A Zn substitutional on In (Zn_In) in barium indate (Ba2In2O5) [C2/c] (1 in 8) was studied in r2SCAN+rVV10, where its total magnetization of the cell equals 1 μB and its maximum site-projected spin moment equals 0.477 μB.
Within PBEsol, the neutral Al vacancy (V_Al) (next to 1 As and 3 P) in In2AlP2As [Cm] (36-atom cell) (remark: doubtful) is found to have a total magnetization of the cell of 0.491 μB and a maximum site-projected spin moment of 0.073 μB.
Within r2SCAN+rVV10, the neutral Cl vacancy (V_Cl) (next to 1 Mn) in NaTl2MnCl6 [I4/m] (30-atom cell) is found to have a total magnetization of the cell of 13 μB and a maximum site-projected spin moment of 4.364 μB.
A Nb substitutional on U (Nb_U) in eta-uranium(VI) oxide (1 in 8) was studied in PBEsol, where its total magnetization of the cell equals 1 μB and its maximum site-projected spin moment equals 0.544 μB.
Within r2SCAN+rVV10, Li17CoO18 [Cm] (close pair) is found to have a total magnetization of the cell of 4 μB and a maximum site-projected spin moment of 1.760 μB.
Within optB88-vdW, a Ta substitutional on Sn (Ta_Sn) (site 2 of 2) in tin(IV) sulfide (SnS2) [R-3m] (1 in 12) (remark: doubtful: the moment doesn't fit the electron count, so bands are partly filled on this k-mesh) is found to have a total magnetization of the cell of 0.547 μB and a maximum site-projected spin moment of 0.186 μB.
A Se substitutional on vanadium (Se_V) (4-fold site) in beta-vanadium(V) oxide (1 in 8) was studied in rVV10, where its total magnetization of the cell equals 1 μB and its maximum site-projected spin moment equals 0.126 μB.
Within r²SCAN, a neutral Cu antisite on the Pd site (Cu_Pd) in PdCuGaO4 [Imma] (28-atom cell) is found to have a total magnetization of the cell of 3 μB and a maximum site-projected spin moment of 0.825 μB.